First-principles data

PBEsol gives Li7Cu (C2/m) a formation energy per atom of 0.03 eV atom⁻¹.